Computed values

scalar-relativistic PBE0 gives an isolated neutral N–Cs atom pair (lowest-energy electronic solution found, vs. two non-interacting atoms) (remark: not checked against measurements) an interaction energy (1.1 Å apart) of 41.81 eV, an interaction energy (1.2 Å apart) of 24.91 eV, an interaction energy (1.3 Å apart) of 14.58 eV, an interaction energy (1.4 Å apart) of 8.359 eV, an interaction energy (1.5 Å apart) of 4.663 eV and an interaction energy (1.6 Å apart) of 2.510 eV.

scalar-relativistic ωB97M-V predicts that an isolated neutral Mo–Hg atom pair (lowest-energy electronic solution found, vs. two non-interacting atoms) (remark: not checked against measurements) has an interaction energy (0.4 Å apart) of 7687.6 eV, an interaction energy (0.45 Å apart) of 5360.8 eV, an interaction energy (0.5 Å apart) of 3822.5 eV, an interaction energy (0.6 Å apart) of 2097.5 eV, an interaction energy (0.7 Å apart) of 1223.0 eV and an interaction energy (0.8 Å apart) of 726.1 eV.

scalar-relativistic r2SCAN predicts that an isolated neutral Ne–Kr atom pair (lowest-energy electronic solution found, vs. two non-interacting atoms) (remark: this method missed its lab check on noble gases' repulsion below 80 eV) has an interaction energy (1.6 Å apart) of 8.980 eV, an interaction energy (1.8 Å apart) of 4.496 eV, an interaction energy (2 Å apart) of 2.174 eV, an interaction energy (2.2 Å apart) of 1.018 eV, an interaction energy (2.4 Å apart) of 0.459 eV and an interaction energy (2.6 Å apart) of 0.195 eV.

scalar-relativistic PBE0 gives an isolated pair of neutral P and V atoms (lowest electronic state found, relative to the separate atoms) (remark: not checked against measurements) an interaction energy (1 Å apart) of 65.64 eV, an interaction energy (1.1 Å apart) of 40.77 eV, an interaction energy (1.2 Å apart) of 25.47 eV, an interaction energy (1.3 Å apart) of 15.76 eV, an interaction energy (1.4 Å apart) of 9.486 eV and an interaction energy (1.5 Å apart) of 4.832 eV.

scalar-relativistic PBE0 predicts that an isolated neutral Zn–Ba atom pair (lowest-energy electronic solution found, vs. two non-interacting atoms) (remark: not checked against measurements) has an interaction energy (0.7 Å apart) of 773.9 eV, an interaction energy (0.8 Å apart) of 464.3 eV, an interaction energy (0.9 Å apart) of 281.3 eV, an interaction energy (1 Å apart) of 175.7 eV, an interaction energy (1.1 Å apart) of 113.8 eV and an interaction energy (1.2 Å apart) of 75.90 eV.

scalar-relativistic CCSD(T) predicts that a free pair of neutral sodium atoms (lowest-energy electronic solution found, vs. two non-interacting atoms) (remark: not checked against measurements) has an interaction energy (0.1 Å apart) of 9156.1 eV, an interaction energy (0.125 Å apart) of 6430.7 eV, an interaction energy (0.15 Å apart) of 4757.8 eV, an interaction energy (0.2 Å apart) of 2875.5 eV, an interaction energy (0.25 Å apart) of 1857.4 eV and an interaction energy (0.3 Å apart) of 1236.1 eV.

scalar-relativistic MP2 gives an isolated neutral He–I atom pair (lowest-energy electronic solution found, vs. two non-interacting atoms) (remark: not checked against measurements) an interaction energy (1.4 Å apart) of 6.445 eV, an interaction energy (1.5 Å apart) of 4.675 eV, an interaction energy (1.6 Å apart) of 3.403 eV, an interaction energy (1.8 Å apart) of 1.805 eV, an interaction energy (2 Å apart) of 0.946 eV and an interaction energy (2.2 Å apart) of 0.484 eV.

scalar-relativistic r2SCAN gives an isolated neutral Na–Cs atom pair (lowest-energy electronic solution found, vs. two non-interacting atoms) (remark: not checked against measurements) an interaction energy (0.2 Å apart) of 10570.5 eV, an interaction energy (0.25 Å apart) of 6519.1 eV, an interaction energy (0.3 Å apart) of 4338.1 eV, an interaction energy (0.4 Å apart) of 2139.9 eV, an interaction energy (0.45 Å apart) of 1549.1 eV and an interaction energy (0.5 Å apart) of 1150.5 eV.

scalar-relativistic MP2 gives an isolated neutral Sc–Pd atom pair (lowest-energy electronic solution found, vs. two non-interacting atoms) (remark: not checked against measurements) an interaction energy (1.3 Å apart) of 23.99 eV, an interaction energy (1.5 Å apart) of 6.114 eV, an interaction energy (1.6 Å apart) of 2.020 eV, an interaction energy (1.8 Å apart) of -1.792 eV and an interaction energy (2 Å apart) of -2.854 eV.

scalar-relativistic r2SCAN predicts that an isolated neutral Cl–Y atom pair (lowest-energy electronic solution found, vs. two non-interacting atoms) (remark: not checked against measurements) has an interaction energy (1.1 Å apart) of 82.72 eV, an interaction energy (1.2 Å apart) of 55.44 eV, an interaction energy (1.3 Å apart) of 37.16 eV, an interaction energy (1.4 Å apart) of 23.71 eV, an interaction energy (1.5 Å apart) of 14.35 eV and an interaction energy (1.6 Å apart) of 7.832 eV.

scalar-relativistic PBE0 gives an isolated neutral P–Ge atom pair (lowest-energy electronic solution found, vs. two non-interacting atoms) (remark: not checked against measurements) an interaction energy (0.5 Å apart) of 951.3 eV, an interaction energy (0.6 Å apart) of 536.6 eV, an interaction energy (0.7 Å apart) of 303.5 eV, an interaction energy (0.8 Å apart) of 180.5 eV, an interaction energy (0.9 Å apart) of 113.0 eV and an interaction energy (1 Å apart) of 73.09 eV.

scalar-relativistic PBE0 predicts that an isolated neutral Nb–Au atom pair (lowest-energy electronic solution found, vs. two non-interacting atoms) (remark: not checked against measurements) has an interaction energy (0.8 Å apart) of 692.9 eV, an interaction energy (0.9 Å apart) of 416.1 eV, an interaction energy (1 Å apart) of 254.5 eV, an interaction energy (1.1 Å apart) of 158.5 eV, an interaction energy (1.2 Å apart) of 99.90 eV and an interaction energy (1.3 Å apart) of 63.46 eV.

scalar-relativistic LDA predicts that an isolated neutral K–Tc atom pair (lowest-energy electronic solution found, vs. two non-interacting atoms) (remark: not checked against measurements) has an interaction energy (0.25 Å apart) of 8664.4 eV, an interaction energy (0.3 Å apart) of 5741.3 eV, an interaction energy (0.35 Å apart) of 3969.1 eV, an interaction energy (0.4 Å apart) of 2747.3 eV, an interaction energy (0.45 Å apart) of 1966.1 eV and an interaction energy (0.5 Å apart) of 1448.8 eV.

scalar-relativistic ωB97M-V gives an isolated neutral Ar–Ge atom pair (lowest-energy electronic solution found, vs. two non-interacting atoms) (remark: not checked against measurements) an interaction energy (0.2 Å apart) of 10733.9 eV, an interaction energy (0.25 Å apart) of 6584.5 eV, an interaction energy (0.3 Å apart) of 4252.7 eV, an interaction energy (0.35 Å apart) of 2893.3 eV, an interaction energy (0.4 Å apart) of 2063.4 eV and an interaction energy (0.45 Å apart) of 1522.4 eV.

scalar-relativistic r2SCAN predicts that an isolated pair of neutral Ar and Pd atoms (lowest electronic state found, relative to the separate atoms) (remark: not checked against measurements) has an interaction energy (1.2 Å apart) of 46.73 eV, an interaction energy (1.3 Å apart) of 30.30 eV, an interaction energy (1.4 Å apart) of 19.46 eV, an interaction energy (1.5 Å apart) of 12.27 eV, an interaction energy (1.6 Å apart) of 7.556 eV and an interaction energy (1.8 Å apart) of 2.570 eV.

scalar-relativistic CCSD(T) gives an isolated neutral H–W atom pair (lowest-energy electronic solution found, vs. two non-interacting atoms) (remark: not checked against measurements; lacks spin-orbit coupling, which matters here; less sure, as one determinant describes the pair poorly) an interaction energy (0.45 Å apart) of 175.7 eV.

scalar-relativistic MP2 gives an isolated neutral Ge–Tl atom pair (lowest-energy electronic solution found, vs. two non-interacting atoms) (remark: not checked against measurements) an interaction energy (0.8 Å apart) of 565.6 eV, an interaction energy (0.9 Å apart) of 349.5 eV and an interaction energy (1 Å apart) of 217.8 eV.

scalar-relativistic CCSD(T) predicts that an isolated neutral Cs–Hf atom pair (lowest-energy electronic solution found, vs. two non-interacting atoms) (remark: not checked against measurements) has an interaction energy (0.4 Å apart) of 8460.2 eV, an interaction energy (0.8 Å apart) of 777.2 eV, an interaction energy (0.9 Å apart) of 485.7 eV, an interaction energy (1 Å apart) of 315.1 eV and an interaction energy (1.1 Å apart) of 208.7 eV.

scalar-relativistic MP2 predicts that an isolated neutral B–Si atom pair (lowest-energy electronic solution found, vs. two non-interacting atoms) (remark: not checked against measurements) has an interaction energy (0.3 Å apart) of 796.1 eV, an interaction energy (0.35 Å apart) of 562.6 eV, an interaction energy (0.4 Å apart) of 403.5 eV, an interaction energy (0.45 Å apart) of 294.1 eV, an interaction energy (0.5 Å apart) of 218.0 eV and an interaction energy (0.6 Å apart) of 126.3 eV.

scalar-relativistic ωB97M-V gives an isolated pair of neutral W and Re atoms (lowest electronic state found, relative to the separate atoms) (remark: not checked against measurements) an interaction energy (0.45 Å apart) of 7328.6 eV, an interaction energy (0.5 Å apart) of 5149.4 eV, an interaction energy (0.6 Å apart) of 2598.8 eV, an interaction energy (0.7 Å apart) of 1402.5 eV, an interaction energy (0.8 Å apart) of 791.6 eV and an interaction energy (0.9 Å apart) of 458.0 eV.

scalar-relativistic r2SCAN predicts that an isolated neutral P–Sc atom pair (lowest-energy electronic solution found, vs. two non-interacting atoms) (remark: not checked against measurements) has an interaction energy (0.15 Å apart) of 10955.8 eV, an interaction energy (0.2 Å apart) of 6278.2 eV, an interaction energy (0.25 Å apart) of 3989.1 eV, an interaction energy (0.3 Å apart) of 2742.9 eV, an interaction energy (0.35 Å apart) of 1884.6 eV and an interaction energy (0.4 Å apart) of 1326.1 eV.

scalar-relativistic PBE0 gives an isolated neutral N–As atom pair (lowest-energy electronic solution found, vs. two non-interacting atoms) (remark: not checked against measurements) an interaction energy (0.9 Å apart) of 58.41 eV, an interaction energy (1 Å apart) of 31.96 eV, an interaction energy (1.1 Å apart) of 15.50 eV, an interaction energy (1.2 Å apart) of 5.643 eV, an interaction energy (1.3 Å apart) of 0.018 eV and an interaction energy (1.4 Å apart) of -2.953 eV.

scalar-relativistic ωB97M-V gives an isolated pair of neutral He and Kr atoms (lowest electronic state found, relative to the separate atoms) (remark: the same calculation in r2SCAN missed its lab check on noble gases' repulsion below 80 eV) an interaction energy (0.3 Å apart) of 628.8 eV, an interaction energy (0.35 Å apart) of 451.3 eV, an interaction energy (0.4 Å apart) of 335.9 eV, an interaction energy (0.45 Å apart) of 254.7 eV, an interaction energy (0.5 Å apart) of 194.7 eV and an interaction energy (0.6 Å apart) of 116.5 eV.

scalar-relativistic LDA predicts that an isolated neutral S–Ru atom pair (lowest-energy electronic solution found, vs. two non-interacting atoms) (remark: not checked against measurements) has an interaction energy (0.25 Å apart) of 7619.3 eV, an interaction energy (0.3 Å apart) of 5021.9 eV, an interaction energy (0.35 Å apart) of 3494.8 eV, an interaction energy (0.4 Å apart) of 2456.6 eV, an interaction energy (0.45 Å apart) of 1750.0 eV and an interaction energy (0.5 Å apart) of 1281.5 eV.

scalar-relativistic ωB97M-V predicts that an isolated neutral Pd–Cs atom pair (lowest-energy electronic solution found, vs. two non-interacting atoms) (remark: not checked against measurements) has an interaction energy (2.4 Å apart) of -1.021 eV.

scalar-relativistic Hartree-Fock gives an isolated pair of neutral Cr and Nb atoms (lowest electronic state found, relative to the separate atoms) (remark: not checked against measurements) an interaction energy (1.2 Å apart) of 39.97 eV, an interaction energy (1.3 Å apart) of 25.96 eV, an interaction energy (1.4 Å apart) of 17.34 eV, an interaction energy (1.5 Å apart) of 11.84 eV, an interaction energy (1.6 Å apart) of 8.327 eV and an interaction energy (1.8 Å apart) of 4.490 eV.

scalar-relativistic MP2 gives an isolated neutral P–Ar atom pair (lowest-energy electronic solution found, vs. two non-interacting atoms) (remark: not checked against measurements) an interaction energy (1 Å apart) of 82.99 eV, an interaction energy (1.1 Å apart) of 54.27 eV, an interaction energy (1.2 Å apart) of 35.45 eV, an interaction energy (1.3 Å apart) of 23.37 eV, an interaction energy (1.4 Å apart) of 15.65 eV and an interaction energy (1.5 Å apart) of 10.73 eV.

scalar-relativistic MP2 gives an isolated neutral Se–Ta atom pair (lowest-energy electronic solution found, vs. two non-interacting atoms) (remark: not checked against measurements) an interaction energy (0.6 Å apart) of 1534.1 eV, an interaction energy (0.7 Å apart) of 844.4 eV, an interaction energy (0.8 Å apart) of 495.6 eV and an interaction energy (0.9 Å apart) of 303.8 eV.

scalar-relativistic ωB97M-V predicts that an isolated neutral Ne–K atom pair (lowest-energy electronic solution found, vs. two non-interacting atoms) (remark: not checked against measurements) has an interaction energy (2.6 Å apart) of 0.134 eV, an interaction energy (2.8 Å apart) of 0.085 eV and an interaction energy (3 Å apart) of 0.060 eV.

scalar-relativistic LDA gives an isolated neutral Sc–Lu atom pair (lowest-energy electronic solution found, vs. two non-interacting atoms) (remark: not checked against measurements) an interaction energy (0.3 Å apart) of 8454.3 eV, an interaction energy (0.35 Å apart) of 5624.7 eV, an interaction energy (0.4 Å apart) of 3846.2 eV, an interaction energy (0.45 Å apart) of 2671.9 eV, an interaction energy (0.5 Å apart) of 1899.1 eV and an interaction energy (0.6 Å apart) of 1030.5 eV.

scalar-relativistic r2SCAN gives an isolated pair of neutral Sc and Ta atoms (lowest electronic state found, relative to the separate atoms) (remark: not checked against measurements) an interaction energy (0.3 Å apart) of 8670.5 eV, an interaction energy (0.35 Å apart) of 5779.3 eV, an interaction energy (0.4 Å apart) of 3953.9 eV, an interaction energy (0.45 Å apart) of 2755.9 eV, an interaction energy (0.5 Å apart) of 1968.9 eV and an interaction energy (0.6 Å apart) of 1076.4 eV.

scalar-relativistic MP2 gives an isolated neutral Xe–Au atom pair (lowest-energy electronic solution found, vs. two non-interacting atoms) (remark: not checked against measurements) an interaction energy (2 Å apart) of 4.552 eV, an interaction energy (2.2 Å apart) of 1.697 eV, an interaction energy (2.4 Å apart) of 0.568 eV, an interaction energy (2.6 Å apart) of 0.151 eV and an interaction energy (2.8 Å apart) of 0.001 eV.